According to MACE-MPA-0 (machine-learned potential), RuCu<sub>2</sub>Co<sub>2</sub> (I4/mmm, #139) has a lowest Γ-point phonon frequency excluding acoustic modes (imaginary reported as negative) of 96.12 cm⁻¹.
At the PET-MAD-S 1.6 (machine-learned potential) level, YGaN<sub>2</sub> (P4/mmm, #123) shows a lowest Γ-point phonon frequency excluding acoustic modes (imaginary reported as negative) of -244.9 cm⁻¹.
At the PBE level, SnGeSi<sub>2</sub>O<sub>8</sub> (Pm, #6) shows a hole effective mass m<sub>h</sub>* harmonically averaged over directions of 1.457 m₀.
At the r2SCAN level, Hf<sub>4</sub>Sn<sub>2</sub>SiGeO<sub>16</sub> (P-4m2, #115) (uniaxially strained by +1.6% along [110], zero transverse strain) shows an average nearest-neighbor distance of 1.865 Å, a min. Ge–1NN distance of 1.762 Å and a maximum first-shell bond length around germanium of 1.762 Å.